Simulation summary

Formula & Symmetry & Method & Remark & Mixing energy relative to BeSe and BeS in the F-43m structure [meV/atom] \\
\hline
Be$_{4}$Se$_{3}$S & P-43m & PW91 & doubtful: it includes the strain energy of another functional's geometry & 11.25 \\